| formula | case | functional | remark | core-level W 4f7/2 binding energy (from the Fermi level, calibrated to one measured line) [eV] | core-level W 4f7/2 binding-energy shift (relative to the substrate's own line) [eV] |
|---|---|---|---|---|---|
| W(110) with one threefold-site O atom per two top-layer W atoms (2×1 periodicity) | surface W atom (bonded to H, O and 10 W; 1.2 Å below the adsorbate-free surface's top heavy atom; one of 2 alike) beside the adsorbed product of the step H2 → H* + H* (H2 dissociates at a bond to H), areal coverage of 0.88 per square nanometer | RPBE ΔSCF on r2SCAN+rVV10 geometries | its lab check passed, but had no case like this; the product may have lower forms | 31.54 | 0.15 |